DFT results

TiSi2-type Ge2Ti / hybrid DFT (HSE06) / formation energy from the elements -0.4 eV atom⁻¹
As2BaBe2 (space group I4/mmm) / MACE-MPA-0 (machine-learned potential) / formation energy from the elements -0.6 eV atom⁻¹
As6In7N (space group R3) / DFT (r2SCAN) / formation energy from the elements -0.3 eV atom⁻¹
Ga2InNb3Ru6 (space group Immm) / optB88-vdW (remark: doubtful: it includes the strain energy of another functional's geometry) / formation energy from the elements -0.4 eV atom⁻¹
Co7Cu (space group Fm-3m) / DFT (PBEsol) / formation energy from the elements 0.1 eV atom⁻¹
CdGa6Hf3Zn2 (space group C2/m) / hybrid DFT (HSE06) / formation energy from the elements -0.4 eV atom⁻¹
HgCd3S2Te2 (space group P3m1) / SCAN (remark: doubtful: it includes the strain energy of another functional's geometry) / formation energy from the elements -0.5 eV atom⁻¹
Ag2BaMgO8V2 (space group P-3) / SCAN+rVV10 / formation energy from the elements -2.4 eV atom⁻¹
Ag2Cu3Pt (space group P-6m2) / rSCAN (remark: doubtful: it includes the strain energy of another functional's geometry) / formation energy from the elements 0.0 eV atom⁻¹
AuNiO2 (space group R-3m) / WC / formation energy from the elements -0.6 eV atom⁻¹
F6SbTl (space group R-3) / MS-B86bl / formation energy from the elements -2.1 eV atom⁻¹
GaSe2Y (space group R-3m) / DFT (r2SCAN) / formation energy from the elements -1.4 eV atom⁻¹
C4HfZr3 (space group Pm-3m) / OFR2 / formation energy from the elements -1.1 eV atom⁻¹
AuInNi2 (space group P4/mmm) / DFT (PBEsol) / formation energy from the elements -0.1 eV atom⁻¹
Hg2MnS2Se2Zn (space group P1) / DFT (r2SCAN) / formation energy from the elements -0.6 eV atom⁻¹
PdS3Sn (space group C2/m) / r2SCAN+rVV10 / formation energy from the elements -0.5 eV atom⁻¹